Simulation summary

Task: estimate the rev-vdW-DF2 result for (CH3)2NNH2* on Mo(110) at an acac precoverage of 2.3 nm⁻² (1.75 nm² cell, acac: acetylacetonate) (remark: this method missed its lab check on clean surfaces; the layer has a lower arrangement that the search missed).
Answer: E_ads (negative if bound) -1.20 eV

Q: What does r2SCAN+rVV10//rev-vdW-DF2 give for Pt(CH3)2(CO)2 adsorbed on Si-terminated PtSi(011) (axes b < a < c) precovered with 5.7 Cl per nm² (1.58 nm² cell) (remark: the same calculation in rev-vdW-DF2 missed its lab check on clean surfaces; the surface itself rearranges; it may split as it lands; it binds differently on the clean surface)?
A: The ΔE_ads relative to the clean surface (positive = weaker adsorption) is 1.18 eV.